{"formula": "PdSeS", "sg": "P21", "case": "gap: HSE06, wavelength: 2000, thickness: 500", "xc": "r2SCAN+rVV10 with independent particles and HSE06's gap, at 2000 nm", "refractive index at 2000 nm, if that lies below the direct gap": 3.38, "birefringence at 2000 nm, if that lies below the direct gap": 0.938}
{"formula": "Pd3BrCl5", "sg": "P-1", "case": "gap: HSE06, wavelength: 2000, thickness: 500", "xc": "r2SCAN+rVV10 with independent particles and HSE06's gap, at 2000 nm", "refractive index at 2000 nm, if that lies below the direct gap": 2.19, "birefringence at 2000 nm, if that lies below the direct gap": 0.619}